Compound, Case, Method, Remark, Core-level Co 2p3/2 binding-energy shift (relative to the substrate's own line) [eV]
adsorbate-free (111) surface of CoSi₂ with Si/Co/Si as its top three atomic layers, "surface Co atom (bonded to H and 7 Si; 0.6 Å below the adsorbate-free surface's top heavy atom) beside reacted SiH2(NEt2)2 (split into C8H21N2Si (on Co and Si) and H (on Co)), coverage 0.91 per nm²", RPBE ΔSCF on r²SCAN+rVV10 geometries, "its lab check passed, but had no case like this; other products may be lower", 0.01
"H-covered Co(0001) (θ = 1 ML, fcc sites)", surface Co atom (bonded to 3 H and 9 Co; level with the surface's top heavy atom; one of 16 alike), PBEsol ΔSCF on r²SCAN+rVV10 geometries, about the mean of a spin-split line, -0.06